| formula | symmetry | case | functional | remark | result | experiment |
|---|---|---|---|---|---|---|
| Zn2As3Br | C2/c | - | r2SCAN+D3(BJ)-ATM | - | atomic volume 22.3 Å³/atom | - |
| IrRuCaAs2 | I-4m2 | - | r2SCAN+SOC | - | average DOS within approximately ±0.2 eV of the Fermi level 0.357 states/eV per atom | - |
| ZnTiSi | Cmcm | - | DFT-PBEsol | without LO-TO splitting | highest-frequency Γ mode without LO–TO splitting 406 1/cm | - |
| RbPbSbBr6 | P312 | - | DFT-PBEsol | - | mean high-frequency relative permittivity 3.837; direction-averaged n(0) 1.959 | - |
| TaSrP2O8 | C2/m | -2% biaxial strain in the (001) plane | DFT-PBEsol | - | average DOS within approximately ±0.4 eV of the Fermi level 0.401 states/eV per atom; strain energy 3.072 meV atom⁻¹; mean in-plane stress σ∥ (positive = tensile) -1.884 GPa | - |
| Al2GaScN4 | Cm | - | DD-RSH-CAM | - | theoretical band gap Eg 4.83 eV | - |
| Cs2KNaOI2 | Immm | - | DFT (r2SCAN) | doubtful | reciprocal of the direction-averaged inverse hole effective mass 3.479 m0 | - |
| Pt3Rh | Pm-3m | at 4 GPa | vdW-DF-C09 | - | lowest optical phonon frequency at Γ (imaginary shown as negative) 140.1 1/cm | - |
| Rb2ZnGeTe4 | I-42m | - | PET-OMAD-S (machine-learned potential) | - | G_VRH 11.29 GPa; E_Hill 28.42 GPa; elastic constant C11 33.39 GPa; elastic constant C12 12.16 GPa; elastic constant C13 8.99 GPa; elastic constant C33 51.30 GPa | - |
| orthorhombic perovskite potassium metaniobate | - | -0.8% biaxial strain in the (010) plane | r2SCAN+D3(BJ)-ATM | - | lowest optical phonon frequency at Γ (imaginary shown as negative) 110.9 1/cm; mean high-frequency relative permittivity 4.966; direction-averaged n(0) 2.228 | unstrained KNbO3 (Amm2): electronic permittivity = 4.69, refractive index = 2.33 (at 633 nm) |
| ZrCdSeO6 | P312 | on the lattice of CdTiSeO6 | hybrid DFT (HSE06) | - | average nearest-neighbor distance 1.855 Å; mean distance between the zirconium site and the 6 closest atoms 2.039 Å | - |
| HfGeN2O | I4mm | - | DFT-PBEsol | - | elastic constant C44 17.50 GPa; VRH Poisson's ratio 0.394 | - |